Calculated properties

Task: estimate the r2SCAN result for neutral silicon on the iron site ($\mathrm{Si_{Fe}}$) in trigonal Ca$_{3}$Fe$_{3}$Si$_{2}$SbO$_{14}$ [P321] (46-atom cell) (remark: not the ground state).
Answer: total magnetic moment per cell 24 Bohr magnetons and max. atomic spin moment m$_{s}$ 3.839 Bohr magnetons